{"compound": "amorphous InGaZnO4 of low density (5.53 g/cm³)", "system": "In atom (neighbours O at 2.08, 2.09, 2.11, 2.12 and 2.30 Å; nearest metal Zn at 3.08 Å; 4.62 Å from the defect) at an O vacancy holding one H (charge 0; as H on metal; the missing O was bonded to 1 In, 1 Ga and 1 Zn; nearest metals Ga at 1.7 Å, Zn at 2.2 Å, In at 2.3 Å, Ga at 2.8 Å and Ga at 3.3 Å)", "method": "r2SCAN meta-GGA", "remark": "not checked against measurements; a learned potential made the glass; it may ionize in a larger cell; this method's Ga and In couplings were 30 to 70% too small in two measured radicals; the isotropic part lacks core polarization; this form is never the stable one in HSE06", "isotropic ¹¹⁵In hyperfine coupling [MHz]": 203, "principal ¹¹⁵In hyperfine value (smallest in size) [MHz]": 202, "principal ¹¹⁵In hyperfine value (middle in size) [MHz]": 203, "principal ¹¹⁵In hyperfine value (largest in size) [MHz]": 205}